## Au5Cd in P-62m
DFT-LDA results
E_form: -0.09 eV per atom

## PbAg2GeS3Se in P2_1
PET-OMat-S (machine-learned potential) results
GH: 10.13 GPa
Young's modulus E in the Hill approximation: 27.03 GPa
νH: 0.334
longitudinal acoustic velocity (polycrystalline average): 2.676 km/s
polycrystalline shear wave velocity: 1.337 km/s
Debye temperature from elastic constants: 153.6 K

## LaRhPdSbAs in P4/nmm, -4.5% biaxial strain in the (001) plane
r2SCAN meta-GGA results
ε⊥ (normal to the (001) plane): 5.483 %

## TaNbCo4Al2 in P4/mmm
SevenNet-l3i5 (machine-learned potential) results
E_form: -0.48 eV per atom

## C4H8N2S2 in C2/c, at 4 GPa
PBEsol+D3(BJ) results
hole eff. mass (directional harmonic avg.): 2.030 m0

## ScLaSe3 in P2_1/m
HSE06 hybrid DFT results
lowest zone-center optical phonon frequency (negative if imaginary): 33.31 cm^-1

## HfTaNbWC4 in Cm, -1% uniaxial strain along [001]
DFT (PBEsol) results
volume per atom: 11.0 Å³/atom

## Cs2Sr2AsSb in P4mm
r2SCAN meta-GGA results
me*: 0.25 m0

## C6H21AlN3P in Cc
rVV10 results
remark: doubtful
me*: 4.87 m0

## hexagonal tungsten carbide, -2.4% uniaxial strain along [1-100]
PET-MAD-S 1.6 (machine-learned potential) results
strain energy: 10.03 meV/atom
uniaxial stress (tension positive): -12.76 GPa

## CoPdNi4 in C2/m, +1.5% uniaxial strain along [100]
DFT (PBEsol) results
distance from Pd to its farthest first-shell neighbor: 2.568 Å
mean strain normal to the load axis: -0.523 %

## Sr2CaMgCu4As4 in C2/m
DFT (PBEsol) results
remark: without LO-TO splitting
ω_max(Γ): 240 cm^-1

## L11 PtCu in R-3m
r2SCAN meta-GGA results
C13: 141.5 GPa
C33: 341.8 GPa
C44: 59.12 GPa
νH: 0.330
longitudinal acoustic velocity (polycrystalline average): 4.592 km/s
polycrystalline shear wave velocity: 2.314 km/s

## Sc4RhCu3 in P4/mmm
MACE-MPA-0 (machine-learned potential) results
volume per atom: 17.2 Å³/atom

## Ti10Zn8InGa in I4/mmm
SG4 results
volume per atom: 15.3 Å³/atom

## InSiO3 in P-31m, on the lattice of InGeO3
SevenNet-l3i5 (machine-learned potential) results
GH: 43.02 GPa
Young's modulus E in the Hill approximation: 109.0 GPa
C11: 157.8 GPa
C12: 62.20 GPa
C13: 31.31 GPa
C33: 141.9 GPa